formula & symmetry & theory & Zn2In3MnS8–Zn2Al3MnS8 mixing energy (R-3m endmembers as reference) [meV/atom] \\
\hline
Zn2AlIn2MnS8 & C2/m, monoclinic & PET-OMat-S (machine-learned potential) & 13.12 \\